Simulation summary

1T-titanium ditelluride in P-3m1 by r2SCAN+D4 → energy of formation -0.83 eV per atom [measured: formation enthalpy = -50.9 kcal/mol]
Bi2Li5MgSbSr in R3m by HSE06+D3 → energy of formation -0.80 eV per atom
Zn2BiSb3 in P41 by DFT (r2SCAN) → energy of formation -0.04 eV per atom
IrRhS3 in Pca2_1 by r2SCAN+rVV10 → energy of formation -0.58 eV per atom
Zr3CuO in Cmcm by DFT (r2SCAN) → energy of formation -1.28 eV per atom
HfPt2Be8 in R3m by DFT (PBEsol) → energy of formation -0.39 eV per atom
RbPbAt3 in R3c by r2SCAN+rVV10 → energy of formation -0.91 eV per atom
Ta3B8 in Fmmm by DFT (r2SCAN) → energy of formation -0.61 eV per atom